With HSE06 hybrid DFT, we obtain for a (10-11)-oriented rhombohedral RhPt surface (space group R-3m) (film thickness 9.4 Å) a calculated energy gap of 0.00 eV. Calculations on Na_Ba (20-fold site) in β-K2SO4-type barium orthosilicate (substitution level 1/8) with DD-PBE0 yield a calculated widest gap in the density of states around E_F of 5.239 eV, a total spin magnetic moment of the cell of 1 μB and a highest spin magnetic moment among all atomic sites of 0.547 μB. With HISS, we obtain for Br_Se (site 1 of 3) in monoclinic Cr7Se8 (space group C2/m) (substitution level 1/16) a total spin magnetic moment of the cell of 7.176 μB and a highest spin magnetic moment among all atomic sites of 3.552 μB. With r2SCAN meta-GGA, we obtain for monoclinic LaNi2GeN (space group C2/c) a N(E) within ~0.4 eV of E_F of 0.617 states/eV per atom. Calculations on NbCoSi (space group P-62m) with MACE-MPA-0 (machine-learned potential) yield a formation energy per atom of -0.66 eV atom⁻¹. With TASK, we obtain for a (101)-cut slab of ScAgAs2 (film thickness ~11 Å, plane indexed on the ordered lattice, Li replacing the outermost Ag atoms) a calculated energy gap of 0.00 eV. With GGA-PBEsol, we obtain for the (10-10) surface of Pd6Ge2Sb (space group P-62m) (6.2 Å film) a N(E) within ~0.2 eV of E_F of 0.293 states/eV per atom. Calculations on trigonal Cs3Cl2Br (space group P-3m1) with HSE06 hybrid DFT yield a calculated energy gap of 5.65 eV. With GGA-PBEsol, we obtain for Hf_Ta (next to 2 Ta and 6 W) in orthorhombic Ta3W13 (space group Amm2) (substitution level 1/6) a N(E) within ~0.4 eV of E_F of 0.399 states/eV per atom. With GGA-PBEsol, we obtain for Ru4AlGe5 (space group Amm2) (remark: doubtful: the cell and its end members may not have kept one structure) a mixing enthalpy with respect to I4/mmm Ru2Al3 and I4/mmm Ru2Ge3 of -9.201 meV per atom. With r2SCAN meta-GGA, we obtain for a (10-10)-oriented trigonal Ba6Pt2Au surface (space group P-31m) (film thickness 13.7 Å) a N(E) within ~0.2 eV of E_F of 0.747 states/eV per atom. With optB88-vdW, we obtain for the (100) surface of SrCuGe (space group I41md) (8.6 Å film) a N(E) within ~0.2 eV of E_F of 0.568 states/eV per atom.